TiN (titanium nitride), (001)-oriented surface, 4.2 Å thick film / PBEsol / E_vac − E_F: 2.64 eV [measured: TiN (Fm-3m): work function = 4.7 eV]
TiTaN [Cmmm], (100) surface, 10.5 Å film / PBE / E_vac − E_F: 3.49 eV
Hf4AuZn [C2/m], (100) surface, 11.4 Å film / PBEsol / E_vac − E_F: 4.12 eV
ScAl5N6 [C2/m], (010) surface, 4.4 Å film / r2SCAN / E_vac − E_F: 4.28 eV
ThSb2 (thorium diantimonide) [P4/nmm], (100)-oriented surface, 10.9 Å thick film / r2SCAN+rVV10 / E_vac − E_F: 4.22 eV
Cu3Ni2 [C2/m], (001)-oriented surface, 12.0 Å thick film / r2SCAN+rVV10 / E_vac − E_F: 4.57 eV
VWSe2S2, ultrathin sheet / r2SCAN (remark: doubtful) / E_vac − E_F: 5.72 eV
Co2PdPt [Pmmm], (110)-oriented surface, 6.5 Å thick film / PBE / E_vac − E_F: 5.05 eV